DFT results

polar orthorhombic (Pca21) HfO2 with La on 6.25% of the cation sites and Nb on 6.25% of the cation sites, stress-free, one quasi-random Hf28La2Nb2O64 cell, uniform polarization reversal with the polar and spacer layers swapping roles | DFT-r2SCAN (remark: the same calculation in r2SCAN+rVV10 missed its lab check; another path to the same state is lower; real films switch at far lower fields) | intrinsic E_c from the steepest slope of the path (forward): 12.6 MV/cm | backward intrinsic coercive field (maximum-slope estimate from the switching path): 13.5 MV/cm
polar orthorhombic Hf0.5Zr0.5O2 (space group 29) with cation-site Ga at 6.25% and compensating O vacancies on 1.56% of the O sublattice, fully relaxed at zero stress, one Hf15Zr15Ga2O63 special quasirandom structure, uniform switching path that exchanges the polar and spacer layers | DFT (LDA) (remark: the same calculation in r2SCAN+rVV10 missed its lab check; real films switch at far lower fields) | intrinsic E_c from the steepest slope of the path (forward): 7.6 MV/cm | backward intrinsic coercive field (maximum-slope estimate from the switching path): 6.8 MV/cm
w-AlN:Y with Y at 16.7% of cation sites, cell relaxed to zero stress, single Al40Y8N48 SQS, all units switched together via the layered hexagonal phase | DFT-PBEsol (remark: the same calculation in r2SCAN+rVV10 missed its lab check; real films switch at far lower fields) | intrinsic E_c from the steepest slope of the path (forward): 22.9 MV/cm | backward intrinsic coercive field (maximum-slope estimate from the switching path): 22.6 MV/cm
w-Al0.67Sc0.33N:Ga with Ga at 8.33% of cation sites, (0001) film, -3% biaxial strain, Al28Sc16Ga4N48 SQS cell, homogeneous polarization switching via the h-BN-like structure | DFT-PBEsol (remark: the same calculation in r2SCAN+rVV10 missed its lab check; real films switch at far lower fields) | intrinsic E_c from the steepest slope of the path (forward): 33.3 MV/cm | backward intrinsic coercive field (maximum-slope estimate from the switching path): 33.5 MV/cm